1. zinc oxide (ZnO), Sr_Zn, defect charge q = 0, n_def = 1 × 10^20 cm^-3, orientation-averaged: HSE06 (partly with r²SCAN force constants) + T-matrix and Boltzmann transport (remark: the same calculation in r2SCAN missed its lab check) relative reduction in κph (300 K) 38 %, increase in inverse thermal conductivity at 300 K 11 m K/kW
2. zinc-blende SiC, Y_Si, charge state q = 0, spin S = 1/2, defect density 1×10²⁰ cm⁻³: r²SCAN + T-matrix and Boltzmann transport (remark: this method missed its lab check; leaves out scattering by the defect's spin or reorientation; may not be converged in the phonon mesh) relative reduction in κph (300 K) 63 %, increase in inverse thermal conductivity at 300 K 3.4 m K/kW
3. wurtzite BeO, N_i, -1 charge state, 1 × 10²⁰ defects per cm³, excluding scattering by free carriers, isotropic average: PBEsol (partly with r²SCAN force constants) + T-matrix and Boltzmann transport (remark: the same calculation in r2SCAN missed its lab check on dopants that give free carriers; the defect's scattering is probably a little low) relative reduction in κph (300 K) 56 %, increase in inverse thermal conductivity at 300 K 3.4 m K/kW
4. gallium arsenide (GaAs), Ta_Ga, charge state +1, 1 unpaired electron, free-carrier scattering neglected, defect concentration 1 × 10²⁰ cm⁻³: r²SCAN + T-matrix and Boltzmann transport (remark: this method missed its lab check on dopants that give free carriers; the defect's scattering is probably a little low; leaves out scattering by the defect's spin or reorientation; the force constants are rough; sensitive to a small gap between the defect's levels) relative reduction in κph (300 K) 54 %, increase in inverse thermal conductivity at 300 K 28 m K/kW
5. zinc indium gallium oxide (ZnInGaO4) (R3m), Al_i, ordered approximant, 1e20 defects/cc, each with charge +3, excl. free-carrier scattering, directional avg.: r²SCAN + T-matrix and Boltzmann transport (remark: this method missed its lab check on dopants that give free carriers; the defect's scattering is probably a little low; the real, disordered material conducts heat much less well; probably a little high, from the phonon mesh) relative reduction in κph (300 K) 38 %, increase in inverse thermal conductivity at 300 K 25 m K/kW
6. monoclinic Ga2O3, Ce_Ga, q = +1 defects on Ga(oct) sites at 1E20/cm³, excl. free-carrier scattering, directional avg.: HSE06 (partly with r²SCAN force constants) + T-matrix and Boltzmann transport (remark: the same calculation in r2SCAN missed its lab check on dopants that give free carriers; the defect's scattering is probably a little low; probably a little high, from the phonon mesh) relative reduction in κph (300 K) 27 %, increase in inverse thermal conductivity at 300 K 22 m K/kW
7. Si, S_Si, with 1 × 10²⁰ cm⁻³ of charge-neutral defects: r²SCAN + T-matrix and Boltzmann transport (remark: this method missed its lab check; rough, as its electronic state depends on the k-points; sensitive to a small gap between the defect's levels) relative reduction in κph (300 K) 65 %, increase in inverse thermal conductivity at 300 K 11 m K/kW
8. AlSb (F-43m), W on Al's site, charge +1, 2 unpaired electrons, no free-carrier scattering, 1e20 defects/cm³: PBEsol (partly with r²SCAN force constants) + T-matrix and Boltzmann transport (remark: the same calculation in r2SCAN missed its lab check on dopants that give free carriers; the defect's scattering is probably a little low; leaves out scattering by the defect's spin or reorientation) relative reduction in κph (300 K) 57 %, increase in inverse thermal conductivity at 300 K 33 m K/kW
9. gallium antimonide (GaSb), Mg_i, charge +2, defect conc. 1E20 cm-3, w/o free-carrier scattering: r²SCAN + T-matrix and Boltzmann transport (remark: this method missed its lab check on dopants that give free carriers; the defect's scattering is probably a little low) relative reduction in κph (300 K) 20 %, increase in inverse thermal conductivity at 300 K 7.1 m K/kW
10. m-HfO2, Ni_Hf, orientation-averaged, defect charge -2, spin moment 2 μB, concentration 1·10²⁰ cm⁻³, neglecting scattering by free electrons and holes: r²SCAN + T-matrix and Boltzmann transport (remark: this method missed its lab check on dopants that give free carriers; the defect's scattering is probably a little low; leaves out scattering by the defect's spin or reorientation; the host's anharmonic force constants fit less well than usual) relative reduction in κph (300 K) 15 %, increase in inverse thermal conductivity at 300 K 13 m K/kW
11. gallium nitride (GaN), Fe_i, orientation-averaged, defect charge +1, spin moment 3 μB, concentration 1·10²⁰ cm⁻³, neglecting scattering by free electrons and holes: PBEsol (partly with r²SCAN force constants) + T-matrix and Boltzmann transport (remark: the same calculation in r2SCAN missed its lab check on dopants that give free carriers; the defect's scattering is probably a little low; leaves out scattering by the defect's spin or reorientation) relative reduction in κph (300 K) 61 %, increase in inverse thermal conductivity at 300 K 6.9 m K/kW
12. bixbyite In2O3 (Ia-3), Co_In, S6-symmetric In site, q = +1, 1 unpaired electron(s), no free-carrier scattering, 1×10²⁰ cm⁻³: HSE06 (partly with r²SCAN force constants) + T-matrix and Boltzmann transport (remark: the same calculation in r2SCAN missed its lab check on dopants that give free carriers; the defect's scattering is probably a little low; leaves out scattering by the defect's spin or reorientation; the change in the bonds probably reaches beyond the atoms calculated) relative reduction in κph (300 K) 6.0 %, increase in inverse thermal conductivity at 300 K 5.0 m K/kW
13. β-Si3N4, Sr_Si, charge state -2, off-site Sr (interstitial–vacancy-like), free-carrier scattering neglected, defect concentration 1×10²⁰ cm⁻³, directionally averaged: PBEsol (partly with r²SCAN force constants) + T-matrix and Boltzmann transport (remark: the same calculation in r2SCAN missed its lab check on dopants that give free carriers; the defect's scattering is probably a little low; this method makes the pure crystal's conductivity far too high; a defect's relative effect may be much too large) relative reduction in κph (300 K) 68 %
14. zinc telluride (ZnTe), H_Te, 1×10²⁰ cm⁻³ defects in the +1 charge state, H displaced on relaxation into an interstitial–vacancy-like pair, without phonon–carrier scattering: PBEsol (partly with r²SCAN force constants) + T-matrix and Boltzmann transport (remark: the same calculation in r2SCAN missed its lab check on dopants that give free carriers; the defect's scattering is probably a little low) relative reduction in κph (300 K) 68 %, increase in inverse thermal conductivity at 300 K 97 m K/kW